Calculated properties

Cs3OI (space group Pm-3m) | r2SCAN | heat of formation -1.38 eV atom⁻¹
Fe2SnGe (space group P3m1) | PET-OMat, harmonic, on a structure that the potential relaxed and DFT didn't | lowest zone-center optical phonon frequency (MLIP, imaginary shown as negative) 7 cm^-1 | highest Γ-point phonon frequency without LO-TO splitting (machine-learning potential) 333 cm^-1 | lowest vibrational wavenumber among modes that double the unit cell (machine-learned force field, negative when imaginary) 3 cm^-1 | largest imaginary phonon frequency from a machine-learning potential (given as negative, 0 if none) 0 cm^-1 | highest phonon frequency from a machine-learned interatomic potential 333 cm^-1 | average vibrational frequency calculated with a machine-learned force field 171 cm^-1
Ni(BF4)F2 (space group P-1) | r2SCAN+U | magnetization M 0.00 μ_B/atom
Fe7Ni2Al (space group P4/mmm) | r2SCAN (remark: the magnetic order is undecided) | magnetization M 0.00 μ_B/atom
SrCrN2 (space group I-42d) | HSE06 | calculated minimum direct energy gap 0.14 eV
CoMn4FeN4(0 0 1) slab (space group Cmmm) | r2SCAN | surface energy σ 0.92 J/m2
ZrSn2Se6 (space group P2_1/m) | r2SCAN+rVV10 | crystallographic density Dx 5.51 g/cm3 | energy relative to competing phases 44 meV/atom | cohesive energy 4.01 eV atom⁻¹
KTlBr4 (space group Pnma), (011) surface | r2SCAN+rVV10 | surface energy σ 0.15 J/m2